Calculated properties

rev-vdW-DF2 predicts that the reaction Rh(CH2CHCH2)* → Rh* + CH2CHCH2* on Al/Rh-terminated RhAl(110) precovered with 3.0 I per nm² (surface cell area 1.01 nm²) (remark: DFT didn't follow the whole path) has a Rh-C distance in the transition state (breaking bond) of 2.59 Å, a magnitude of the transition state's imaginary frequency (rigid slab) of 148 cm-1, a net Bader charge on the adsorbate in the transition state of -1.14 e and a zero-point correction to the forward barrier of -0.08 eV.

rev-vdW-DF2 gives the reaction Rh(CH2CHCHCH2)(Cp)* → Rh(CH2CHCHCH2)* + (Cp)* on Rh(111) precovered with 12.7 H per nm² (1.57 nm² cell) a Rh-C distance in the transition state (breaking bond) of 2.37 Å, a magnitude of the transition state's imaginary frequency (rigid slab) of 223 cm-1 and a net Bader charge on the adsorbate in the transition state of 0.17 e.